According to MS2, a neutral C interstitial in Hf3NbAl2C2 (P3m1) (32-atom cell) has a mean density of states in a window of roughly ±0.4 eV centred on E_F of 0.356 states/eV per atom.
At the r²SCAN level, a neutral vacancy on the W sublattice in tungsten mononitride (Pm-3m) (48-site supercell) shows a mean density of states in a window of roughly ±0.4 eV centred on E_F of 0.247 states/eV per atom.